Formula  Space group  Case  Method  Remark  Result
amorphous In-Ga oxide (In:Ga = 1:5)  -  O atom (bonded to 3 Ga; 3.96 Å from the defect) at interstitial H (charge -1; as a hydroxyl; nearest metals Ga at 2.3 Å, Ga at 2.5 Å, Ga at 2.6 Å, Ga at 2.7 Å and Ga at 2.7 Å)  r2SCAN  not checked against measurements; a learned potential made the glass; metals trap two of the electrons, and in HSE06 such forms are almost never as stable as charge +1; includes a lasting rearrangement of the glass; without the cell's charged background, about 0.2 eV higher per unit of positive charge; with the core hole its sign may differ  initial-state O 1s core-level shift (CLS) from the mean O binding energy in the defect-free film -0.63 eV; O 1s BE shift (initial state only, same atom, defective minus pristine) -0.67 eV
zircon-type hafnium silicate  -  defect pair of a Ti atom occupying a Hf lattice site and a missing Hf atom, most favourable atomic arrangement for each defect charge  HSE06  not checked against measurements  relaxation volume in charge state 0 -2.7 Å^3; rate of change of formation energy with (001) in-plane biaxial tensile strain at charge 0 91 meV/%; dE_f/dε for uniaxial stress ∥ [100] (ε > 0 in tension, q = 0, min. over orientations) 41 meV/%; dE_f/dε for uniaxial stress ∥ [100] (ε > 0 in tension, q = 0, max. over orientations) 46 meV/%
α-aluminum oxide  -  defect pair of a Ca atom occupying an Al lattice site and Cu at an interstitial site, q = -1, S = 1/2, approximately C3 symmetry  PBEsol on HSE06 geometries  this charge is never the stable one  total spin-up minus spin-down population of the Al atoms 0.31 electrons; total spin-up minus spin-down population of the Ca atoms 0.00 electrons; total spin-up minus spin-down population of the Cu atoms 0.19 electrons; total spin-up minus spin-down population of the O atoms 0.49 electrons
inward hopping of P at the Si termination of Mo3Si(110)  -  P coverage 1.5 atoms/nm², from the most stable surface site to the most stable subsurface site up to 2.15 Å deep  BEEF-vdW + harmonic transition-state theory on rescaled rev-vdW-DF2 geometries and vibrations  not checked against measurements; the saddle leads to a state with a displaced host atom  log₁₀(k/s⁻¹) at 200 °C -20.1; log₁₀(k/s⁻¹) at 300 °C -14.4; log₁₀(k/s⁻¹) at 400 °C -10.5
CuAu-I ordered InGaAs2  P-4m2  Ag on Ga's site, In and Ga in alternate (001) planes (the real alloy is mostly random), charge -2, atom: As with 1 Ga at 2.41 Å, 1 Ag at 2.55 Å and 2 In at 2.58 Å, 2.5 Å from the defect  PBEsol ΔSCF on r2SCAN geometries  such values missed their lab check; one k-point can split like atoms by about 0.3 eV  ΔBE(As 3d) vs. defect-free bulk -0.80 eV
hydroxylated β-Ga2O3(010) surface with 5.8 terminal and 5.8 bridging OH groups per nm²  -  intact adsorbed MeOH, coverage = 0.73/nm2  r2SCAN on r2SCAN+rVV10 geometries  -  vacuum-level shift upon adsorption (vs. the adsorbate-free surface) -0.29 eV
product complex of the gas-phase silylation Cu(iPr-amd) + SiHCl3 → Cu(SiCl3) + HiPr-amd  -  singlet; HiPr-amd: N,N'-diisopropylacetamidine, iPr-amd: N,N'-diisopropylacetamidinate  ωB97X-D3(BJ)  -  H–N distance (bond formed in the reaction) 1.01 Å; H-N Mayer bond order (bond formed by the reaction) 0.98
adsorbate-free In2O3(111) in the bixbyite structure  -  Mo atom (in F5Mo; bonded to 5 F, and to O of the surface) of reacted MoF6 (split into F5MoO (with O from the slab, on In) and F (on In)), coverage = 0.56/nm2  r2SCAN ΔSCF on r2SCAN+rVV10 geometries  not checked against measurements; other products may be lower; less sure for a transition metal in a compound  initial-state Mo 3d5/2 chemical shift referenced to Mo bonded to 6 F atoms in the free MoF6 molecule -1.78 eV
α-quartz silica  P3221  defect pair of a S atom occupying an O lattice site and F at an interstitial site, charge 0, spin 1/2, about C1 symmetry, nucleus: O with 2 Si at 1.61 to 1.62 Å, 2.88 Å from the atom with the most spin  HSE06  -  l = 1 component of the spin population in the atom's PAW sphere 0.016 electrons
individual Cu atom on the (0001) surface of Os  -  -  RPBE  the same calculation in r2SCAN+rVV10 missed its lab check on barriers  adatom migration barrier for hopping in the most favourable direction 0.133 eV
extra strontium atom in porous organosilicate glass (SiCOH) with a 2:3 methyl-to-Si ratio  -  q = +2 e, Fermi level in mid-gap, arithmetic mean over the global-minimum sites of the cells  r2SCAN  not checked against measurements; the glass is a bond-switching model  solution energy relative to bulk Sr -0.98 eV; solution energy relative to an isolated Sr atom -2.81 eV
HO2⁻-mediated cleavage of the Si-N bond of the silicon nitride cluster model Si(NHSiH3)(NH2)2-NH2 in water, the O-O bond of HO2⁻ staying intact  -  3 added explicit waters, c(etchant) = 1 mol/L, along the associative path  LC-ωPBE-D3(BJ)/SMD//B3LYP-D4  this method missed its lab check  Gibbs free energy of the product complex relative to the separated reactants at 25 °C -18.1 kJ mol⁻¹
Br-modified Si(100) (10.2 Br atoms/nm² added to the clean p(2×2) buckled-dimer surface)  -  recoil ejection of Br from the surface, kick along the outward normal to the Br atom, which has 1 Br-Si bond to the surface and is outermost, 1.18 nm² cell at 0 K, one trajectory after a recoil of 3.014 eV, the departing fragment being the kicked atoms with any ligands that hung on them, less any that have broken away  r2SCAN molecular dynamics  -  restoring force on the departing fragment at 375.07 fs 1.31 eV/Å
clean Si0.25Ge0.75(001)-2×1  -  gain peak (mostly the Si-H stretch of SiH bonded to two Ge and Si) in the infrared difference spectrum (after less before, reacting groups only, field normal to the surface, 20 cm-1 line width) of the step AsH3(g) → AsH2* + H* (at the two atoms of one dimer (bare Si and bare Si)), 2.5 nm² cell  r2SCAN+rVV10  not checked against measurements; the product may have lower forms  IR band strength gained per cell, quoted for a single line with the same peak height 15 km/mol
BN (boron nitride)  F-43m  Mn atom occupying a B lattice site, μ_tot(q = 0) = 4 μB, μ_tot(q = -1) = 5 μB  DD-r2SCAN  -  generalised configuration coordinate offset ΔQ between the 0 and -1 charge states 0.62 amu^½ Å; maximum displacement of any atom between the q = 0 and q = -1 geometries 0.10 Å
the aqueous reaction H2O2 + SiH2(OH)(SiH3) → H2O + SiH(OH)2(SiH3)  -  undissociated molecules at 1 mol/L in pure water, no explicit solvent  ωB97M-V/C-PCM//B3LYP-D4  checked against only a few measurements  ΔG of reaction (25 °C) -433.5 kJ mol⁻¹